Computed values

Task: estimate the CCSD(T)//ωB97X-D3(BJ) result for the gas-phase oxidative addition of H2 to Rh(acac) to form RhH2(acac) (acac: acetylacetonate) (remark: the same calculation in ωB97M-V missed its lab check on activation energies; a ground state's spin is unsure; a lower saddle may exist; its basis overbinds saddles with such heavy atoms, so the barrier is probably too low).
Answer: ΔHTS (298 K, singlet, step 2 of 2, vs. separated reactants) -97.5 kJ/mol

Q: What does CCSD(T)//ωB97X-D3(BJ) give for the gas-phase reaction of Ru(CO)3 with CH4 giving the oxidative-addition product RuH(CH3)(CO)3 (remark: the same calculation in ωB97M-V missed its lab check on activation energies; part of the path wasn't followed, so the barrier may be higher; its basis overbinds saddles with such heavy atoms, so the barrier is probably too low)?
A: The relative enthalpy ΔH of the singlet TS at 298 K (separated reactants as zero) is -11.6 kJ/mol.

Task: estimate the PW6B95-D3(BJ)//ωB97X-D3(BJ) result for the gas-phase addition reaction of MoO2Cl2 with HCHO giving Mo(HCOO)(OH)Cl2 (remark: not checked against measurements).
Answer: enthalpy of the transition state at 298 K relative to the separated reactants for step 2 of 2 on the triplet pathway 224.7 kJ/mol

Task: estimate the r2SCAN-D4//ωB97X-D3(BJ) result for NbF5 + Al(CH3)3 → Nb(CH3)F4 + Al(CH3)2F (gas-phase ligand exchange) (remark: not checked against measurements).
Answer: ΔHTS (298 K, singlet, step 2 of 2, vs. separated reactants) -76.5 kJ/mol

Task: estimate the r2SCAN-D4//ωB97X-D3(BJ) result for HfCl4 + Al(C2H5)3 → Hf(C2H5)Cl3 + Al(C2H5)2Cl (gas-phase ligand exchange) (remark: not checked against measurements; a lower saddle may exist).
Answer: ΔHTS (298 K, singlet, step 2 of 2, vs. separated reactants) -13.1 kJ/mol

Q: What does r2SCAN-D4//ωB97X-D3(BJ) give for the gas-phase reaction of Mo(CO)5 with SiH4 giving the oxidative-addition product MoH(SiH3)(CO)5 (remark: the same calculation in ωB97M-V missed its lab check on activation energies; a far lower saddle may exist)?
A: The ΔHTS (298 K, singlet, step 2 of 2, vs. separated reactants) is 28.0 kJ/mol.

Q: What does PBE0-D3(BJ)//ωB97X-D3(BJ) give for MoBr4 + AlH3 → MoHBr3 + AlH2Br (gas-phase ligand exchange) (remark: not checked against measurements; the saddle lies below the separated products; part of the path wasn't followed, so the barrier may be higher)?
A: The transition-state enthalpy at 298 K (relative to the separated reactants, triplet path) is -68.5 kJ/mol.

Q: What does PW6B95-D3(BJ)//ωB97X-D3(BJ) give for the gas-phase ligand exchange Rh(hfac)(CO)2 + AlH3 → RhH(CO)2 + AlH2(hfac) (hfac: hexafluoroacetylacetonate) (remark: not checked against measurements)?
A: The ΔHTS (298 K, singlet, step 2 of 2, vs. separated reactants) is -125.5 kJ/mol.